r2SCAN-L run on Ti2RhS4 (C2/m) (remark: doubtful: it includes the strain energy of another functional's geometry) finished: formation energy = -1.3 eV/atom
BEEF-vdW run on Cu5Al2 (R-3m) (remark: doubtful: it includes the strain energy of another functional's geometry) finished: formation energy = 0.0 eV/atom
PBEsol run on Nb4Pd5Pt (Amm2) finished: formation energy = -0.4 eV/atom
vdW-DF2 run on ordered WSe0.5Te1.5 (P21/m), two-dimensional (2D) nanosheet, 1 layer thick finished: formation energy = 0.1 eV/atom